Q: What does DD-PBE0 on HSE06 geometries give for substitutional vanadium on the Si site adjacent to substitutional Cl on the C site in 4H-carborundum (4H polytype, charge +2, spin 1, on the quasi-cubic site of C and the quasi-cubic site of Si, about C3v symmetry, nucleus: V with 4 C at 1.98 to 2.41 Å and 1 Cl at 2.35 Å, part of the defect and with the most spin)?
A: The local spin population from Voronoi analysis is 1.730 electrons.

Task: estimate the DD-PBE0 on HSE06 geometries result for a Cu interstitial defect adjacent to substitutional In on the Hf site in monoclinic hafnium(IV) oxide (charge +1, spin 1/2, about C1 symmetry, nucleus: Cu with 4 O at 1.90 to 1.93 Å, 1 In at 2.51 Å and 1 Hf at 2.58 Å, part of the defect and with the most spin).
Answer: local spin population from Voronoi analysis 0.635 electrons